## cubic nickel (Fm-3m), A-type step on the (111) surface, no reconstruction, monolayer-high
RPBE on rescaled PBEsol geometries results
remark: the same calculation in r2SCAN+rVV10 missed its lab check
step energy ratio β/β_B (per unit length, B = close-packed step with a triangular microfacet): 1.09
step formation energy β per unit length extrapolated to infinite terrace width from 5.7–12.0 Å wide terraces: 142.1 meV/Å

## Cu (Fm-3m), step along [1-12] on the (110) surface, unreconstructed, one layer high
r²SCAN+rVV10 on rescaled PBEsol geometries results
remark: this method missed its lab check; not converged with the slab's thickness or the k-mesh; sensitive to numerical error, as the lowest step costs so little
step energy anisotropy β(this step)/β(step ∥ [1-10]): 5.72